Computed values

We ran r2SCAN+rVV10 on a neutral Ni vacancy defect (Va_{Ni}) (next to 2 Ni, 4 V and 6 Zr) in ZrVNi [Amm2] (periodic cell with 36 atoms) and found that its mean density of states in a window of roughly ±0.4 eV centred on EF is 1.124 states/eV per atom.
When neutral antisite Cu on the S sublattice (Cu_{S}) (site 1 of 3) in Ba2UCu2S5 [C2/m] (periodic cell with 30 atoms) is calculated with HSE06 (remark: doubtful), the calculated largest eigenvalue gap in the neighborhood of the Fermi level is 0.891 eV.
When Ge substituting for N (next to 1 C) in CuC2N3 [Cmcm] (1 in 24) is calculated with rVV10 (remark: doubtful), the calculated largest eigenvalue gap in the neighborhood of the Fermi level is 0.561 eV.
When a neutral Pd vacancy (5-fold site) in Ba2CaPd3Bi4 [P-4m2] (30-atom cell, from the pure elements) is calculated with r2SCAN+SOC (remark: doubtful: it includes the strain energy of another functional's geometry), the energy of formation is 0.7 eV.